Simulation summary

adsorbed CH3N(CH)CH2CH2N(CH3)CH3 on Al/Co-terminated CoAl(110) / rev-vdW-DF2 (remark: some starts fell apart, so it may be short-lived) / d_min(C–Co), adsorbate C to surface Co 1.86 angstrom / d_min(C–Al), adsorbate C to surface Al 2.53 angstrom / d_min(H–Co), adsorbate H to surface Co 1.55 angstrom / d(C–H) in the adsorbate 1.29 angstrom / length of the longest C-N bond within the adsorbed species 1.48 angstrom / length of the C–C bond in the adsorbed state 1.53 angstrom
bixbyite In2O3 (Ia-3), chromium substituting for indium (CrIn), In site with 6 O ligands, mean bond length 2.19 Å, net spin moment 1 μB when the charge is +2 and 2 μB when it is +1 / HSE06 + one-dimensional multiphonon theory (remark: other routes probably dominate; depends on where the coupling is taken; such values missed their lab check badly, and real capture can be far faster) / electron capture cross section by direct multiphonon emission at 300 K for the defect in charge state +2 1.1e-17 cm² / electron capture cross section by direct multiphonon emission at 150 K for the defect in charge state +2 9.6e-18 cm² / electron capture cross section by direct multiphonon emission at 450 K for the defect in charge state +2 1.3e-17 cm² / electron capture coefficient C_n at 300 K by direct multiphonon capture, initial charge state +2 2.7e-10 cm³/s / E_a of the electron capture cross section around 300 K, defect initially in charge state +2 0.01 eV
Ir (Fm-3m), freestanding (110) thin film (t = 0.95 nm), 7 ML thick / RPBE on rescaled r²SCAN geometries (remark: not checked against measurements) / energy per atom relative to the bulk crystal at 0 K 0.501 eV per atom / surface excess energy based on nominal area at 0 K 2.63 J m⁻²
a bilayer of MoSSe (S-Mo-Se from the bottom) on MoSSe (Se-Mo-S from the bottom) sliding from AbA BcB to AbA CaC stacking, sites lettered from the bottom, anions in capitals / optB86b-vdW (remark: not checked against measurements; sensitive to the choice of valence shells) / line energy of a shear domain wall in the Frenkel-Kontorova model 0.947 eV/nm / tensile domain wall energy (Frenkel-Kontorova model) 1.521 eV/nm / tensile DW width (FK model) 6.06 nm